DFT results

crystal & symmetry & system & theory & remark & r2SCAN BTE lattice thermal conductivity at 300 K, averaged over x, y and z [W/m·K] & lowest directional κ$_L$ at 300 K (r2SCAN+vdW) [W/m·K] \\
\hline
CsMnP & P4/nmm & temperature: 300 & Boltzmann equation in r2SCAN+rVV10 & without scattering by spins & 3.79 & 1.22 \\